Simulation summary

HfZrO4 (Pc), W–Al complex (W_{Hf}–Al_{Zr}), alloy in an ordered configuration by HSE06 hybrid DFT (remark: some electrons of Al_Zr–W_Hf(-4) may be the host's own; some electrons of W_Hf(-3) may be the host's own) → binding energy (positive if they attract) (Al_Zr(-1) + W_Hf(-3) → Al_Zr–W_Hf(-4)) -0.17 eV
low quartz (SiO2), vacancy–Zr complex (V_{Si}–Zr_{Si}) by r2SCAN meta-GGA (remark: Zr_Si–v_Si can rearrange into a lower defect) → binding energy (positive if they attract) (Zr_Si(0) + v_Si(0) → Zr_Si–v_Si(0)) 2.58 eV, binding energy (positive if they attract) (Zr_Si(0) + v_Si(-1) → Zr_Si–v_Si(-1)) 4.22 eV